water-induced Si-C bond scission in the Si(OH)3-CH2Si(OH)3 cluster model of SiC or SiCO in aqueous solution, associative pathway in pure water, 3 extra explicit H2O / ωB97M-V/SMD//B3LYP-D4 (remark: this method missed its lab check) / Gibbs energy of the reactant complex relative to the separated reactants (25 °C) 8.8 kJ/mol / Gibbs energy of the intermediate relative to the separated reactants (adduct, 25 °C) 103.0 kJ/mol / Gibbs energy of the second transition state relative to the separated reactants (Si-C breaks and 3 H transfers, 25 °C) 171.9 kJ/mol / Gibbs energy of the product complex relative to the separated reactants (25 °C) -73.2 kJ/mol
Ge–Ge bond breaking in Ge(OGeH3)2(GeH3)–GeH3 by HF2⁻ in aqueous medium, a molecular model of germanium covered by its native oxide, 3 more waters included explicitly, 1 mol dm⁻³ etchant, proceeds directly with no adduct / r2SCAN-D4/SMD//B3LYP-D4 (remark: this method missed its lab check) / Gibbs energy of the reactant complex relative to the separated reactants (25 °C) 23.3 kJ/mol / Gibbs energy of the first intermediate relative to the separated reactants (with the bond broken and a new group on the center, 25 °C) 103.6 kJ/mol / Gibbs energy of the second transition state relative to the separated reactants (Ge-F forms and H transfer, 25 °C) 109.6 kJ/mol / Gibbs energy of the second intermediate relative to the separated reactants (with the bond broken and a new group on the center, 25 °C) 98.7 kJ/mol / Gibbs energy of the product complex relative to the separated reactants (25 °C) -6.2 kJ/mol
breaking of the zirconium-oxygen (Zr-O) bond of the ZrO2 model cluster Zr(OH)3-OZr(OH)3 by ethanedioic acid in water, plus 3 explicit H2O, etchant conc. 1 M, route beginning with attachment of the incoming group to the metal / ωB97M-V/SMD//B3LYP-D4 (remark: this method missed its lab check; includes the metal's uptake of water; the metal may hold too few waters; forms with a further bridge, which can be much lower, were left out) / Gibbs energy of the reactant complex relative to the separated reactants (25 °C) -86.4 kJ/mol / Gibbs energy of the first intermediate relative to the separated reactants (with the bond whole and a new group other than water on the metal, 25 °C) -124.4 kJ/mol / Gibbs energy of the second transition state relative to the separated reactants (Zr-O forms, 25 °C) -118.9 kJ/mol / Gibbs energy of the second intermediate relative to the separated reactants (with the bond whole and a new group other than water on the metal, 25 °C) -157.0 kJ/mol / Gibbs energy of the third transition state relative to the separated reactants (Zr-O breaks, 25 °C) -112.2 kJ/mol / Gibbs energy of the product complex relative to the separated reactants (25 °C) -150.3 kJ/mol
the aqueous cleavage of the Si-O bond of Si(OH)3-OC(O)CH3 (a cluster model of deposited SiO2) by F⁻, 3 further explicit waters, etchant at 1 mol/L, associative path / r2SCAN-D4/SMD//B3LYP-D4 (remark: this method missed its lab check) / Gibbs energy of the reactant complex relative to the separated reactants (25 °C) -3.8 kJ/mol / Gibbs energy of the first transition state relative to the separated reactants (Si-F forms, 25 °C) 21.9 kJ/mol / Gibbs energy of the intermediate relative to the separated reactants (adduct, 25 °C) -14.4 kJ/mol / Gibbs energy of the second transition state relative to the separated reactants (Si-O breaks, 25 °C) -10.3 kJ/mol / Gibbs energy of the product complex relative to the separated reactants (25 °C) -35.6 kJ/mol
aqueous-phase oxidation of SiH2(GeH3)-GeH3 (a model cluster for SiGe) with HOCl at the Si-Ge bond, 3 additional explicit water molecules, 1 M etchant, single-step oxidation / ωB97M-V/SMD//B3LYP-D4 (remark: this method missed its lab check) / Gibbs energy of the reactant complex relative to the separated reactants (25 °C) 25.9 kJ/mol / Gibbs energy of the transition state relative to the separated reactants (Si-O forms, Ge-O forms, Si-Ge breaks, O-Cl breaks and H transfer, 25 °C) 105.9 kJ/mol / Gibbs energy of the product complex relative to the separated reactants (25 °C) -347.0 kJ/mol
HF2⁻-induced Si–O bond scission in Si(CH3)(OH)2–OSiH3 (low-k OSG cluster model) in aqueous solution, plus 6 explicit H2O, etchant conc. 1 M, proceeding associatively / ωB97M-V/C-PCM//B3LYP-D4 (remark: this method missed its lab check) / Gibbs energy of the reactant complex relative to the separated reactants (25 °C) 18.8 kJ/mol / Gibbs energy of the first transition state relative to the separated reactants (Si-F forms, 25 °C) 69.0 kJ/mol / Gibbs energy of the intermediate relative to the separated reactants (adduct, 25 °C) 53.9 kJ/mol / Gibbs energy of the second transition state relative to the separated reactants (Si-O breaks and H transfer, 25 °C) 59.6 kJ/mol / Gibbs energy of the product complex relative to the separated reactants (25 °C) 13.0 kJ/mol
HF2⁻ attack on a Si(OSiH3)F2-OSiH3 cluster representing SiO2 with Si–O bond rupture in aqueous medium, plus 4 explicit H2O, etchant conc. 1 M, proceeding associatively / PBE0-D3(BJ)/SMD//B3LYP-D4 (remark: this method missed its lab check) / Gibbs energy of the reactant complex relative to the separated reactants (25 °C) 32.8 kJ/mol / Gibbs energy of the first intermediate relative to the separated reactants (adduct, 25 °C) 4.6 kJ/mol / Gibbs energy of the second transition state relative to the separated reactants (Si-F forms and H transfer, 25 °C) 32.6 kJ/mol / Gibbs energy of the second intermediate relative to the separated reactants (adduct, 25 °C) 6.7 kJ/mol / Gibbs energy of the third intermediate relative to the separated reactants (adduct, 25 °C) 3.3 kJ/mol / Gibbs energy of the fourth transition state relative to the separated reactants (Si-O breaks, 25 °C) 22.5 kJ/mol
Si(SiH3)F2-H + HF2⁻ + NH4⁺ (aq), Si-H bond cleavage (Si cluster), 1 M pre-complexed etchant, +3 explicit H2O, associative route / DLPNO-CCSD(T)/CBS//B3LYP-D4 plus ωB97M-V/SMD solvation (remark: this method missed its lab check) / Gibbs energy of the reactant complex relative to the separated reactants (25 °C) 28.9 kJ/mol / Gibbs energy of the first intermediate relative to the separated reactants (adduct, 25 °C) 1.8 kJ/mol / Gibbs energy of the second transition state relative to the separated reactants (Si-F forms and H transfer, 25 °C) 43.0 kJ/mol / Gibbs energy of the second intermediate relative to the separated reactants (adduct, 25 °C) 40.1 kJ/mol / Gibbs energy of the third transition state relative to the separated reactants (Si-H breaks and H transfer, 25 °C) 45.2 kJ/mol / Gibbs energy of the product complex relative to the separated reactants (25 °C) -118.3 kJ/mol
the aqueous oxidation of the Ge-Si bond of GeH(SiH3)2-SiH3 (a cluster model of SiGe) by H2O2 with HF, 3 further explicit waters, etchant at 1 mol/L, its parts already together, multistep oxidation / PBE0-D3(BJ)/SMD//B3LYP-D4 (remark: this method missed its lab check) / Gibbs energy of the reactant complex relative to the separated reactants (25 °C) 24.5 kJ/mol / Gibbs energy of the intermediate relative to the separated reactants (with the bond whole, 25 °C) 109.2 kJ/mol / Gibbs energy of the second transition state relative to the separated reactants (Ge-O forms, Ge-Si breaks, O-O breaks and 2 H transfers, 25 °C) 113.3 kJ/mol / Gibbs energy of the product complex relative to the separated reactants (25 °C) -376.4 kJ/mol
the aqueous cleavage of the Si-O bond of Si(OH)F2-OSiH3 (a cluster model of SiO2) by H3PO4, 4 further explicit waters, etchant at 1 mol/L, associative path / ωB97M-V/SMD//B3LYP-D4 (remark: this method missed its lab check) / Gibbs energy of the reactant complex relative to the separated reactants (25 °C) 13.9 kJ/mol / Gibbs energy of the first transition state relative to the separated reactants (Si-O forms, 25 °C) 29.9 kJ/mol / Gibbs energy of the first intermediate relative to the separated reactants (adduct, 25 °C) 15.5 kJ/mol / Gibbs energy of the second intermediate relative to the separated reactants (adduct, 25 °C) 40.1 kJ/mol / Gibbs energy of the third transition state relative to the separated reactants (Si-O breaks, 25 °C) 48.0 kJ/mol / Gibbs energy of the product complex relative to the separated reactants (25 °C) 38.4 kJ/mol
breaking of the Al-N bond in a cluster model of AlN, Al(OH)2(H2O)-NHAl(OH)2(H2O), on reaction with H2SO4 in the aqueous phase, 3 extra explicit H2O, [preassociated etchant] = 1 M, via initial coordination of the entering group to the metal / LC-ωPBE-D3(BJ)/SMD//B3LYP-D4 (remark: this method missed its lab check; includes the metal's uptake of water; the metal may hold too few waters; forms with a further bridge, which can be much lower, were left out) / Gibbs energy of the reactant complex relative to the separated reactants (25 °C) -77.8 kJ/mol / Gibbs energy of the first transition state relative to the separated reactants (Al-O forms, 25 °C) -35.8 kJ/mol / Gibbs energy of the second transition state relative to the separated reactants (Al-N breaks and H transfer, 25 °C) -19.7 kJ/mol / Gibbs energy of the product complex relative to the separated reactants (25 °C) -125.5 kJ/mol
HF2⁻ attack on an AlCl2(H2O)-NHAl(OH)2(H2O) cluster representing AlN with Al–N bond rupture in aqueous medium, plus 3 explicit H2O, etchant conc. 1 M, route beginning with attachment of the incoming group to the metal / r2SCAN-D4/SMD//B3LYP-D4 (remark: this method missed its lab check; includes the metal's uptake of water; the metal may hold too few waters; forms with a further bridge, which can be much lower, were left out) / Gibbs energy of the reactant complex relative to the separated reactants (25 °C) -25.9 kJ/mol / Gibbs energy of the first transition state relative to the separated reactants (Al-F forms, 25 °C) -6.0 kJ/mol / Gibbs energy of the first intermediate relative to the separated reactants (with the bond whole and a new group other than water on the metal, 25 °C) -46.1 kJ/mol / Gibbs energy of the second transition state relative to the separated reactants (Al-F forms and 2 H transfers, 25 °C) -24.0 kJ/mol / Gibbs energy of the second intermediate relative to the separated reactants (with the bond whole and a new group other than water on the metal, 25 °C) -75.6 kJ/mol / Gibbs energy of the third transition state relative to the separated reactants (Al-N breaks, 25 °C) -27.0 kJ/mol
OH⁻-induced cleavage of the Si-C bond of SiF3-C2H5 in water (cluster model of an as-deposited or plasma-treated low-k film), plus 3 explicit H2O, etchant conc. 1 M, proceeding associatively / ωB97M-V/SMD//B3LYP-D4 (remark: this method missed its lab check) / Gibbs energy of the reactant complex relative to the separated reactants (25 °C) 33.8 kJ/mol / Gibbs energy of the first transition state relative to the separated reactants (Si-O forms and H transfer, 25 °C) 35.7 kJ/mol / Gibbs energy of the intermediate relative to the separated reactants (adduct, 25 °C) -46.0 kJ/mol / Gibbs energy of the second transition state relative to the separated reactants (Si-O forms, Si-C breaks and H transfer, 25 °C) 95.1 kJ/mol / Gibbs energy of the product complex relative to the separated reactants (25 °C) -153.1 kJ/mol
aqueous acid hydrolysis of the Si-H bond of Si(SiH3)(OH)2-H, a cluster model of silicon, with H3O⁺, 3 more waters included explicitly, 1 mol dm⁻³ etchant, proceeds directly with no adduct / ωB97M-V/C-PCM//B3LYP-D4 (remark: this method missed its lab check; probably too high, as the hydronium must stay beside the bond) / Gibbs energy of the reactant complex relative to the separated reactants (25 °C) 33.1 kJ/mol / Gibbs energy of the transition state relative to the separated reactants (Si-O forms, Si-H breaks and 2 H transfers, 25 °C) 118.3 kJ/mol / Gibbs energy of the product complex relative to the separated reactants (25 °C) -44.2 kJ/mol
the aqueous oxidation of the In-P bond of In(OH)2(H2O)-PH2 (a cluster model of InP) by H2O2, 6 further explicit waters, etchant at 1 mol/L, multistep oxidation / LC-ωPBE-D3(BJ)/SMD//B3LYP-D4 (remark: this method missed its lab check; includes the metal's uptake of water; the metal may hold too few waters) / Gibbs energy of the reactant complex relative to the separated reactants (25 °C) -21.0 kJ/mol / Gibbs energy of the first transition state relative to the separated reactants (In-O forms and 2 H transfers, 25 °C) 13.2 kJ/mol / Gibbs energy of the intermediate relative to the separated reactants (with the bond whole and a new group other than water on the metal, 25 °C) -6.8 kJ/mol / Gibbs energy of the second transition state relative to the separated reactants (P-O forms, In-P breaks and O-O breaks, 25 °C) 128.2 kJ/mol / Gibbs energy of the product complex relative to the separated reactants (25 °C) -340.6 kJ/mol
water-induced Si–H scission in the Si model cluster Si(SiH3)3-H under aqueous conditions, 1 further explicit water, in pure water, direct path with no adduct / LC-ωPBE-D3(BJ)/SMD//B3LYP-D4 (remark: this method missed its lab check) / Gibbs energy of the reactant complex relative to the separated reactants (25 °C) 19.6 kJ/mol / Gibbs energy of the transition state relative to the separated reactants (Si-O forms, Si-H breaks and 2 H transfers, 25 °C) 181.2 kJ/mol / Gibbs energy of the product complex relative to the separated reactants (25 °C) -15.3 kJ/mol
HF2⁻ attack on a SiF3-OSiH3 cluster representing SiO2 with Si–O bond rupture in aqueous medium, plus 6 explicit H2O, etchant conc. 1 M, proceeding associatively / ωB97M-V/C-PCM//B3LYP-D4 (remark: this method missed its lab check) / Gibbs energy of the reactant complex relative to the separated reactants (25 °C) 28.8 kJ/mol / Gibbs energy of the first transition state relative to the separated reactants (Si-F forms and H transfer, 25 °C) 35.3 kJ/mol / Gibbs energy of the first intermediate relative to the separated reactants (adduct, 25 °C) -17.4 kJ/mol / Gibbs energy of the second transition state relative to the separated reactants (Si-F forms and H transfer, 25 °C) 1.9 kJ/mol / Gibbs energy of the second intermediate relative to the separated reactants (adduct, 25 °C) -25.6 kJ/mol / Gibbs energy of the third intermediate relative to the separated reactants (adduct, 25 °C) -37.4 kJ/mol
aqueous oxidation of the Si-Si bond of SiH(NH2)2-SiH3 (a cluster model of silicon-rich nitride) by peracetic acid, explicit solvation by 3 extra waters, 1 molar etchant, oxidation in more than one elementary step / LC-ωPBE-D3(BJ)/SMD//B3LYP-D4 (remark: this method missed its lab check) / Gibbs energy of the reactant complex relative to the separated reactants (25 °C) 18.4 kJ/mol / Gibbs energy of the first transition state relative to the separated reactants (Si-O forms, 25 °C) 33.2 kJ/mol / Gibbs energy of the intermediate relative to the separated reactants (adduct, 25 °C) -17.7 kJ/mol / Gibbs energy of the second transition state relative to the separated reactants (2 Si-O bonds form, Si-Si breaks and O-O breaks, 25 °C) 28.4 kJ/mol / Gibbs energy of the product complex relative to the separated reactants (25 °C) -587.2 kJ/mol
the aqueous cleavage of the Zr-O bond of Zr(OH)3-OZr(OH)3 (a cluster model of ZrO2) by water, no further explicit waters, etchant at 1 mol/L, hydrolysis / r2SCAN-D4/SMD//B3LYP-D4 (remark: this method missed its lab check; includes the metal's uptake of water; the metal may hold too few waters; forms with a further bridge, which can be much lower, were left out) / Gibbs energy of the reactant complex relative to the separated reactants (25 °C) -16.9 kJ/mol / Gibbs energy of the transition state relative to the separated reactants (Zr-O breaks, 25 °C) 36.9 kJ/mol / Gibbs energy of the product complex relative to the separated reactants (25 °C) 28.0 kJ/mol
the aqueous cleavage of the Si-N bond of Si(OH)3-NHSi(OH)3 (a cluster model of silicon nitride) by H3PO4 with H3O⁺, 3 further explicit waters, etchant at 1 mol/L, its parts already together, associative path / r2SCAN-D4/SMD//B3LYP-D4 (remark: this method missed its lab check) / Gibbs energy of the reactant complex relative to the separated reactants (25 °C) 7.5 kJ/mol / Gibbs energy of the first transition state relative to the separated reactants (Si-O forms, 25 °C) 40.8 kJ/mol / Gibbs energy of the intermediate relative to the separated reactants (adduct, 25 °C) -1.8 kJ/mol / Gibbs energy of the second transition state relative to the separated reactants (Si-N breaks, 25 °C) 11.9 kJ/mol / Gibbs energy of the product complex relative to the separated reactants (25 °C) -61.9 kJ/mol
breaking of the Sn-O bond in a cluster model of SnO, Sn(OH)-OSnOH, on reaction with HF in the aqueous phase, plus 3 explicit H2O, etchant conc. 1 M, route beginning with attachment of the incoming group to the metal / LC-ωPBE-D3(BJ)/SMD//B3LYP-D4 (remark: this method missed its lab check; includes the metal's uptake of water; the metal may hold too few waters; forms with a further bridge, which can be much lower, were left out) / Gibbs energy of the reactant complex relative to the separated reactants (25 °C) -92.7 kJ/mol / Gibbs energy of the first transition state relative to the separated reactants (Sn-F forms, 25 °C) -78.5 kJ/mol / Gibbs energy of the intermediate relative to the separated reactants (with the bond whole and a new group other than water on the metal, 25 °C) -115.9 kJ/mol / Gibbs energy of the product complex relative to the separated reactants (25 °C) -86.6 kJ/mol
water attack on cluster-modeled SiGe (Ge(SiH3)(OH)2-SiH3) with Ge-Si bond rupture in aqueous solution, 1 further explicit water, in pure water, direct path with no adduct / ωB97M-V/SMD//B3LYP-D4 (remark: this method missed its lab check) / Gibbs energy of the reactant complex relative to the separated reactants (25 °C) 15.4 kJ/mol / Gibbs energy of the transition state relative to the separated reactants (Ge-O forms, Ge-Si breaks and H transfer, 25 °C) 166.2 kJ/mol / Gibbs energy of the product complex relative to the separated reactants (25 °C) -10.9 kJ/mol
hydrolysis of the Si–O bond of Si(CH3)(OH)2-OSiH3 (a low-k organosilicate cluster model) in aqueous solution, associative pathway in pure water, 4 extra explicit H2O / PBE0-D3(BJ)/SMD//B3LYP-D4 (remark: this method missed its lab check) / Gibbs energy of the reactant complex relative to the separated reactants (25 °C) 7.1 kJ/mol / Gibbs energy of the first transition state relative to the separated reactants (Si-O forms and 2 H transfers, 25 °C) 91.0 kJ/mol / Gibbs energy of the intermediate relative to the separated reactants (adduct, 25 °C) 93.9 kJ/mol / Gibbs energy of the second transition state relative to the separated reactants (Si-O breaks and H transfer, 25 °C) 99.0 kJ/mol / Gibbs energy of the product complex relative to the separated reactants (25 °C) 21.0 kJ/mol
aqueous cleavage of the Ge-Ge bond of GeH-Ge at a corner of a ten-atom cage cut from germanium and capped with H, as on a (111) face (a cluster model of germanium) by water, direct mechanism in pure water, no adduct, 3 extra explicit H2O / LC-ωPBE-D3(BJ)/SMD//B3LYP-D4 (remark: this method missed its lab check) / Gibbs energy of the reactant complex relative to the separated reactants (25 °C) 12.8 kJ/mol / Gibbs energy of the intermediate relative to the separated reactants (with the bond broken and a new group on the center, 25 °C) 181.3 kJ/mol / Gibbs energy of the second transition state relative to the separated reactants (H transfer, 25 °C) 167.0 kJ/mol / Gibbs energy of the product complex relative to the separated reactants (25 °C) 50.9 kJ/mol
the aqueous oxidation of the Si-Ge bond of Si(GeH3)(OH)2-GeH3 (a cluster model of SiGe) by HO2⁻, 2 further explicit waters, etchant at 1 mol/L, multistep oxidation / ωB97M-V/C-PCM//B3LYP-D4 (remark: this method missed its lab check) / Gibbs energy of the reactant complex relative to the separated reactants (25 °C) -17.8 kJ/mol / Gibbs energy of the intermediate relative to the separated reactants (adduct, 25 °C) -22.5 kJ/mol / Gibbs energy of the second transition state relative to the separated reactants (Ge-O forms, Si-Ge breaks, O-O breaks and H transfer, 25 °C) -4.3 kJ/mol / Gibbs energy of the product complex relative to the separated reactants (25 °C) -480.2 kJ/mol
breaking of the Si-N bond in a cluster model of SiCN, SiF3-NHCH3, on reaction with H3PO4 in the aqueous phase, plus 3 explicit H2O, etchant conc. 1 M, proceeding associatively / ωB97M-V/SMD//B3LYP-D4 (remark: this method missed its lab check) / Gibbs energy of the reactant complex relative to the separated reactants (25 °C) 32.5 kJ/mol / Gibbs energy of the first intermediate relative to the separated reactants (adduct, 25 °C) 14.3 kJ/mol / Gibbs energy of the second transition state relative to the separated reactants (2 H transfers, 25 °C) 18.5 kJ/mol / Gibbs energy of the second intermediate relative to the separated reactants (adduct, 25 °C) -46.7 kJ/mol / Gibbs energy of the third transition state relative to the separated reactants (Si-O forms, 25 °C) -34.3 kJ/mol / Gibbs energy of the third intermediate relative to the separated reactants (adduct, 25 °C) -65.3 kJ/mol
the aqueous cleavage of the Si-N bond of SiF3-NHSiH3 (a cluster model of silicon nitride) by OH⁻, 6 further explicit waters, etchant at 1 mol/L, associative path / r2SCAN-D4/SMD//B3LYP-D4 (remark: this method missed its lab check) / Gibbs energy of the reactant complex relative to the separated reactants (25 °C) 9.9 kJ/mol / Gibbs energy of the first transition state relative to the separated reactants (Si-O forms and H transfer, 25 °C) 29.2 kJ/mol / Gibbs energy of the first intermediate relative to the separated reactants (adduct, 25 °C) -72.4 kJ/mol / Gibbs energy of the second transition state relative to the separated reactants (Si-O forms, 25 °C) -17.4 kJ/mol / Gibbs energy of the second intermediate relative to the separated reactants (adduct, 25 °C) -27.0 kJ/mol / Gibbs energy of the third transition state relative to the separated reactants (2 H transfers, 25 °C) -19.4 kJ/mol
acid-promoted Si-C bond cleavage of SiF3-C6H5 by H3O⁺ in aqueous solution, a cluster model for as-deposited and plasma-treated low-k dielectrics, plus 3 explicit H2O, etchant conc. 1 M, proceeding associatively / ωB97M-V/C-PCM//B3LYP-D4 (remark: this method missed its lab check; probably too high, as the hydronium must stay beside the bond) / Gibbs energy of the reactant complex relative to the separated reactants (25 °C) 43.0 kJ/mol / Gibbs energy of the first transition state relative to the separated reactants (Si-O forms, 25 °C) 73.4 kJ/mol / Gibbs energy of the intermediate relative to the separated reactants (adduct, 25 °C) 78.9 kJ/mol / Gibbs energy of the second transition state relative to the separated reactants (Si-C breaks and 2 H transfers, 25 °C) 158.5 kJ/mol / Gibbs energy of the product complex relative to the separated reactants (25 °C) -30.0 kJ/mol
aqueous cleavage of the Si-P bond of Si(OH)3-PH2 (a cluster model of phosphorus-doped silicon) by F⁻, plus 3 explicit H2O, etchant conc. 1 M, proceeding associatively / PBE0-D3(BJ)/SMD//B3LYP-D4 (remark: this method missed its lab check) / Gibbs energy of the reactant complex relative to the separated reactants (25 °C) 7.0 kJ/mol / Gibbs energy of the first transition state relative to the separated reactants (Si-F forms, 25 °C) 40.5 kJ/mol / Gibbs energy of the first intermediate relative to the separated reactants (adduct, 25 °C) 30.7 kJ/mol / Gibbs energy of the second transition state relative to the separated reactants (Si-P breaks, 25 °C) 34.6 kJ/mol / Gibbs energy of the second intermediate relative to the separated reactants (with the bond broken and a new group on the center, 25 °C) 5.3 kJ/mol / Gibbs energy of the third transition state relative to the separated reactants (H transfer, 25 °C) 8.9 kJ/mol
aqueous cleavage of the Si-Si bond of SiF-Si at a corner of a ten-atom cage cut from silicon and capped with H, as on a (111) face (a cluster model of silicon) by water (helped by NH3), plus 3 explicit H2O, etchant conc. 1 M, proceeding associatively / ωB97M-V/C-PCM//B3LYP-D4 (remark: this method missed its lab check) / Gibbs energy of the reactant complex relative to the separated reactants (25 °C) 39.2 kJ/mol / Gibbs energy of the first transition state relative to the separated reactants (Si-O forms and H transfer, 25 °C) 54.1 kJ/mol / Gibbs energy of the first intermediate relative to the separated reactants (adduct, 25 °C) 22.0 kJ/mol / Gibbs energy of the second intermediate relative to the separated reactants (with the bond broken and a new group on the center, 25 °C) 34.9 kJ/mol / Gibbs energy of the third transition state relative to the separated reactants (H transfer, 25 °C) 54.8 kJ/mol / Gibbs energy of the product complex relative to the separated reactants (25 °C) -55.2 kJ/mol
HF2⁻-induced Si–C bond scission in Si(CH3)(OH)2–CH3 (low-k OSG cluster model) in aqueous solution, plus 3 explicit H2O, etchant conc. 1 M, proceeding associatively / r2SCAN-D4/SMD//B3LYP-D4 (remark: this method missed its lab check) / Gibbs energy of the reactant complex relative to the separated reactants (25 °C) 7.8 kJ/mol / Gibbs energy of the first transition state relative to the separated reactants (Si-F forms, 25 °C) 64.6 kJ/mol / Gibbs energy of the intermediate relative to the separated reactants (adduct, 25 °C) 60.3 kJ/mol / Gibbs energy of the second transition state relative to the separated reactants (Si-C breaks and H transfer, 25 °C) 141.9 kJ/mol / Gibbs energy of the product complex relative to the separated reactants (25 °C) -100.7 kJ/mol
Si-Si bond breaking by HF in the presence of H3O⁺ in water for silicon modeled as a SiH2(OH)-SiH3 cluster, 1 M pre-complexed etchant, +3 explicit H2O, associative route / ωB97M-V/SMD//B3LYP-D4 (remark: this method missed its lab check) / Gibbs energy of the reactant complex relative to the separated reactants (25 °C) 26.2 kJ/mol / Gibbs energy of the first transition state relative to the separated reactants (Si-F forms and 3 H transfers, 25 °C) 46.3 kJ/mol / Gibbs energy of the intermediate relative to the separated reactants (adduct, 25 °C) 9.6 kJ/mol / Gibbs energy of the second transition state relative to the separated reactants (Si-Si breaks and 3 H transfers, 25 °C) 105.4 kJ/mol / Gibbs energy of the product complex relative to the separated reactants (25 °C) -107.3 kJ/mol